Calculations on Ti–O bond cleavage by F⁻ in the titanium silicate cluster model Ti(OSiH3)2(OH)-OSiH3 in aqueous solution (3 additional explicit waters, etchant concentration 1 mol/L, via initial coordination of the entering group to the metal) with B3LYP-D4/C-PCM (remark: this method missed its lab check; the metal has fewer neighbors than in many solids, so may react far more easily than its film; the metal may hold too few waters; ωB97M-V's barriers on metals are below measured ones; forms with a further bridge, which can be much lower, were left out) yield a rise in G at 25 °C evaluated between the same two points as the ωB97M-V barrier of 18.2 kJ/mol. With B3LYP-D4/C-PCM, we obtain for the aqueous cleavage of the Si-Si bond of SiF3-SiH2SiH3 (a cluster model of silicon) by OH⁻ (3 further explicit waters, etchant at 1 mol/L, associative path) (remark: this method missed its lab check) a rise in G at 25 °C evaluated between the same two points as the ωB97M-V barrier of 79.7 kJ/mol.